Calculated properties

| crystal | system | functional | shortest nonbonded N···Br distance between adsorbate N and surface Br [Å] |
|---|---|---|---|
| pyridine adsorbed on Si(100)-(2×1), with one Br on each dimer atom | molecular adsorption, coverage 0.85 nm⁻² | r²SCAN+rVV10 | 3.29 |